DFT results

r2SCAN+rVV10 run on adsorbed RuO4 on CH3-terminated amorphous SiO2, with 4.1 CH3 per nm² bonded to surface Si, non-dissociative adsorption, θ = 0.69 nm⁻² (remark: one small patch, and a learned potential made the glass; at best metastable, as a reacted form is lower in r2SCAN+rVV10) finished: Bader net charge on the adsorbed molecule or its fragments = -0.04 e, vacuum level shift upon adsorption = 0.08 eV
B2GP-PLYP-D3(BJ)//ωB97X-D3(BJ) run on gaseous Cu(acac)(NH3), name: (acetylacetonato)(ammine)copper (remark: not checked against measurements; the ion is at best metastable) finished: negative-ion vertical detachment energy (ion made up of loosely held fragments) = 0.97 eV